Ru(acac)2(CO)2 adsorbed on Ru(10-15) precovered with 5.9 Si per nm² (1.69 nm² cell, acac: acetylacetonate) was studied in r²SCAN+rVV10//rev-vdW-DF2 (remark: the same calculation in rev-vdW-DF2 missed its lab check on clean surfaces), where its E_ads (negative if bound) equals -2.40 eV. Within vdW-DF2, SiH₂Cl₂ adsorbed on the clean Ag(111) surface (molecularly adsorbed at 0.87 per nm²) (remark: the same calculation in r2SCAN+rVV10 missed its lab check) is found to have an adsorption energy E_ads (negative = exothermic) of -0.31 eV. the H₂ adsorbate on the IrAl(110) slab with mixed Al–Ir termination and a pre-existing Al adlayer of 3.9 atoms/nm² (simulation cell of 1.02 nm² in the surface plane) was studied in optB88-vdW//rev-vdW-DF2 (remark: the same calculation in rev-vdW-DF2 missed its lab check on clean surfaces), where its E_ads (negative if bound) equals -0.08 eV. Within optB88-vdW//rev-vdW-DF2, SiH₂I₂ on Ni/Si-terminated NiSi(111) with 1.7 preadsorbed CH₂CHCH₂ per nm² (simulation cell of 1.16 nm² in the surface plane) (remark: the same calculation in rev-vdW-DF2 missed its lab check on clean surfaces; an adsorbed state may be short-lived; it may split as it lands) is found to have an E_ads (negative if bound) of -0.74 eV. Within r²SCAN+rVV10//rev-vdW-DF2, SiH₂I₂ adsorbed on a MnP-type RhSi(011) slab (axes b < a < c), Si-terminated and precovered with 8.8 Cl per nm² (simulation cell of 1.58 nm² in the surface plane) (remark: the same calculation in rev-vdW-DF2 missed its lab check on clean surfaces) is found to have an E_ads (negative if bound) of -0.76 eV. Within ωB97M-V//r²SCAN+rVV10, W(NtBu)2(NMe2)2 adsorbed on amorphous Al2O3 with 7.2 F per nm² (molecularly adsorbed at 0.45 per nm²) (remark: not checked against measurements; one small patch, and a learned potential made the glass; the surface is metastable, as it has a lower form) is found to have an adsorption energy E_ads (negative = exothermic) of -2.38 eV. WCl5 adsorbed on bare β-Ga2O3(010) (coverage 0.73 per nm², intact) was studied in HSE06-D3//r²SCAN+rVV10 (remark: not checked against measurements; the surface is metastable, as it has a lower form; at best metastable, as a reacted form is lower in r2SCAN+rVV10; a bond of the surface opens), where its adsorption energy E_ads (negative = exothermic) equals -4.02 eV. CH3COOH/GaP(110) (clean surface) (molecularly adsorbed at 0.80 per nm²) was studied in RPBE-D3//r²SCAN+rVV10 (remark: the same calculation in r2SCAN+rVV10 missed its lab check), where its adsorption energy E_ads (negative = exothermic) equals -0.82 eV. CH3 adsorbed on Si-terminated PtSi(011) (axes b < a < c) precovered with 15.8 Si per nm² (1.58 nm² cell) was studied in r²SCAN+rVV10//rev-vdW-DF2 (remark: the same calculation in rev-vdW-DF2 missed its lab check on clean surfaces; the surface itself rearranges; the layer rearranges into a lower form than its reference; the search may have missed a lower arrangement of the layer), where its E_ads (negative if bound) equals -2.84 eV and its change in adsorption energy relative to the clean surface (positive = weaker binding) equals 0.24 eV. Zr(NEtMe)4 adsorbed on bare wurtzite ZnO(10-10) (molecularly adsorbed at 0.54 per nm²) was studied in HSE06-D3//r²SCAN+rVV10 (remark: not checked against measurements), where its adsorption energy E_ads (negative = exothermic) equals -3.98 eV. ZrCl4 adsorbed on bare β-Si3N4(10-10) (coverage 0.76 per nm², intact) was studied in r²SCAN+rVV10 (remark: not checked against measurements; the gap nearly closes, so it's sensitive to the cell and method; at best metastable, as a reacted form is lower in r2SCAN+rVV10), where its adsorption energy E_ads (negative = exothermic) equals -0.78 eV. hydroxylated monoclinic HfO₂(1̄11) with 2.3 terminal OH, 2.3 bridging OH and 2.3 H₂O per nm², with Si₂Cl₆ adsorbed (molecularly adsorbed at 0.76 per nm²) was studied in ωB97M-V//r²SCAN+rVV10 (remark: not checked against measurements; at best metastable, as a reacted form is lower in r2SCAN+rVV10; a bond of the surface opens), where its adsorption energy E_ads (negative = exothermic) equals -1.94 eV. atomic N adsorbed on GaN(10-10), with one F on each top Ga and one H on each top N (coverage of 1.01 nm⁻²) was studied in rev-vdW-DF2//r²SCAN+rVV10 (remark: not checked against measurements; at best metastable, as a reacted form is lower in r2SCAN+rVV10; a bond of the surface opens), where its adsorption energy E_ads (negative = exothermic) equals -1.34 eV and its energy of adsorption from half an isolated N₂ molecule equals 3.82 eV. RuCp2 adsorbed on bare tetragonal SrTiO3(001), SrO-ended (molecularly adsorbed at 0.83 per nm²) was studied in ωB97M-V//r²SCAN+rVV10 (remark: not checked against measurements; the real surface's reconstruction is left out), where its adsorption energy E_ads (negative = exothermic) equals -1.03 eV. H₂O₂ on the fully Si–H terminated Si(110) surface (molecularly adsorbed at 0.80 per nm²) was studied in ωB97M-V//r²SCAN+rVV10 (remark: not checked against measurements; at best metastable, as a reacted form is lower in r2SCAN+rVV10), where its adsorption energy E_ads (negative = exothermic) equals -0.21 eV. NiCp(NO) adsorbed on Ni-terminated δ-Ni2Si(100) (axes b < a < c) precovered with 15.3 Si per nm² (simulation cell of 1.05 nm² in the surface plane) was studied in rev-vdW-DF2 (remark: this method missed its lab check on clean surfaces), where its E_ads (negative if bound) equals -2.56 eV. Within RPBE-D3//r²SCAN+rVV10, MeOH adsorbed on fluorinated rutile GeO2(110), with 5.6 terminal F and 5.6 bridging F per nm² (molecularly adsorbed at 0.93 per nm²) (remark: not checked against measurements; the gap nearly closes, so it's sensitive to the cell and method; depends on the slab's thickness) is found to have an adsorption energy E_ads (negative = exothermic) of -0.35 eV. Within HSE06-D3//r²SCAN+rVV10, Si2Cl6 adsorbed on hydroxylated bixbyite In2O3(111), with 3.4 bridging OH per nm² (coverage 0.56 per nm², intact) (remark: not checked against measurements; at best metastable, as a reacted form is lower in r2SCAN+rVV10; a bond of the surface opens) is found to have an adsorption energy E_ads (negative = exothermic) of -2.24 eV. MoO₂(acac)2 on H-precovered Mo(321) (7.8 H per nm²) (1.67 nm² cell, acac: acetylacetonate) was studied in r²SCAN+rVV10//rev-vdW-DF2 (remark: the same calculation in rev-vdW-DF2 missed its lab check on clean surfaces), where its E_ads (negative if bound) equals -7.16 eV. Within r²SCAN+rVV10//rev-vdW-DF2, AlH(CH₃)₂/Al₃Sc(111) (Al/Sc termination, Cp precoverage 3.0 nm⁻²) (simulation cell of 2.03 nm² in the surface plane) (remark: the same calculation in rev-vdW-DF2 missed its lab check on clean surfaces; the surface itself rearranges; may include a further rebuilding of the surface) is found to have an E_ads (negative if bound) of -1.38 eV. Within rev-vdW-DF2, Co(Me-amd)2 adsorbed on Co/Si-terminated CoSi(100) precovered with 5.1 CH3 per nm² (1.56 nm² cell, Me-amd: N,N'-dimethylacetamidinate) (remark: this method missed its lab check on clean surfaces) is found to have an E_ads (negative if bound) of -3.06 eV and a change in adsorption energy relative to the clean surface (positive = weaker binding) of 1.80 eV. Sn(NMe2)4 adsorbed on bare Cu2O(111) (molecularly adsorbed at 0.81 per nm²) was studied in r²SCAN+rVV10 (remark: not checked against measurements), where its adsorption energy E_ads (negative = exothermic) equals -3.68 eV. Within r²SCAN+rVV10//rev-vdW-DF2, Ir(acac)3 adsorbed on Ir(111) precovered with 3.7 CH3 per nm² (1.61 nm² cell, acac: acetylacetonate) (remark: the same calculation in rev-vdW-DF2 missed its lab check on clean surfaces) is found to have an E_ads (negative if bound) of -2.36 eV and a change in adsorption energy relative to the clean surface (positive = weaker binding) of 0.69 eV. Within rev-vdW-DF2, Hacac adsorbed on Co/Si-terminated CoSi2(110) (Hacac: acetylacetone (enol)) (remark: this method missed its lab check) is found to have an E_ads (negative if bound) of -1.58 eV and an energy of formation from CH₄(g), H₂O(g) and H₂(g) of 3.72 eV.